Computed values

1. monoclinic In₆GaN₂As₅ [Cm], point defect Sn_In (site 2 of 6), 1 in every 18 substituted: DFT-LDA density of states within about 0.4 eV of the Fermi level 0.113 states/eV per atom
2. tetragonal Ti₅Rh intermetallic [P4/mmm]: HSE density of states within about 0.4 eV of the Fermi level 0.774 states/eV per atom
3. tetragonal Hf₂Al intermetallic [I4/mcm], point defect Si_Al, with 25% silicon: rVV10 density of states within about 0.4 eV of the Fermi level 0.981 states/eV per atom
4. trigonal zirconium cobalt silicide Zr₆CoSi₂ [P31m], point defect Pt_Co, 1 in every 6 substituted: r²SCAN density of states within about 0.4 eV of the Fermi level 0.990 states/eV per atom
5. orthorhombic molybdenum cobalt silicide MoCoSi [Pnma]: r²SCAN density of states within about 0.4 eV of the Fermi level 0.774 states/eV per atom
6. trigonal TaWSSe₃ [P-3m1], point defect v_S⁰, 36-atom supercell: rVV10 density of states within about 0.4 eV of the Fermi level 0.403 states/eV per atom
7. tetragonal MgRh₂Al intermetallic [P4/mmm], point defect In_Mg, 1 in every 8 substituted: optB88-vdW density of states within about 0.4 eV of the Fermi level 0.285 states/eV per atom
8. tetragonal zirconium selenide Zr₃Se₂ [I4/mmm], point defect C_Se, with 6.25% carbon: HSE density of states within about 0.4 eV of the Fermi level 0.314 states/eV per atom
9. Pt2Sn3 [R-3c], Pb substituting for Sn, 1 in 18: r²SCAN density of states within about 0.4 eV of the Fermi level 0.396 states/eV per atom
10. ZrNi2P2 [I4/mmm]: N12 density of states within about 0.4 eV of the Fermi level 0.358 states/eV per atom
11. Mg2TaPd9 [P4/mmm]: r2SCAN+SOC density of states within about 0.4 eV of the Fermi level 0.658 states/eV per atom
12. trigonal Nb₂MoSe₂Te₄ [P3m1], point defect S_Se (site 1 of 2), 1 in every 8 substituted: DFT-LDA (remark: doubtful: the cells may differ in a second way, such as a distortion that only some of them made, so their differences needn't come from the stated change) density of states within about 0.4 eV of the Fermi level 0.660 states/eV per atom